Simulation summary

Task: estimate the DFT (r2SCAN) result for a Zn atom (bonded to 4 O; 2.49 Å from the defect) at interstitial H (charge -1; as a hydroxyl; nearest metals Zn at 2.5 Å, Ga at 2.7 Å, In at 2.9 Å, Ga at 3.3 Å and Ga at 3.6 Å) in amorphous InGaZnO4 of low density (5.24 g/cm³) (remark: such values missed their lab check; a learned potential made the glass; metals trap two of the electrons, and in HSE06 such forms are almost never as stable as charge +1; includes a lasting rearrangement of the glass).
Answer: QCC C_Q for Zn-67 24.2 MHz and quadrupole asymmetry parameter η 0.01